compound, space group, case, functional, remark, result
short-circuited SrRuO3/PbTiO3/SrRuO3 (001) capacitor with a tetragonal P4mm film and SrO-terminated electrodes, -, "abrupt interfaces, cubic-phase perovskite SrRuO3 strained to match a single-domain, TiO2-terminated film of 25 cation planes", PBEsol on r2SCAN+rVV10 geometries, "not checked against measurements; sensitive to spin; carriers spilled into the film in r2SCAN+rVV10, so barriers and fields reflect a pinned band edge, not the interface", out-of-plane electric field in the film (negative when opposite to the polarization) -3.4 MV/cm
quartz (SiO2), "P3221, #154", "H_i defect, N↑ − N↓ equivalent to 1 μB at q = 0 and 0 μB at q = -1", HSE06, one charge is never the lowest (negative U); such values missed their lab check, "lattice relaxation energy in charge state 0, starting from the relaxed structure of charge state -1 2.57 eV; lattice relaxation energy in charge state -1, starting from the relaxed structure of charge state 0 2.70 eV"